Within r2SCAN+U+rVV10, TlPbCo2Cl8 (space group R-3) is found to have a nearest neighbours (Co–Cl) of 2.20 Å, a nearest neighbours (Pb–Cl) of 2.79 Å and a nearest neighbours (Tl–Cl) of 3.48 Å.